First-principles data

[DFT-LDA] SeS2 [C2], P1 order with 33% unlike pairs: formation energy from the elements = -0.05 eV per atom
[PET-OMAD-S+D3(BJ) (machine-learned potential)] indium(II) telluride (InTe) [R3m, no. 160]: formation energy from the elements = -0.21 eV per atom; vs measured: InTe (I4/mcm): formation enthalpy = -17.2 kcal/mol (298 K)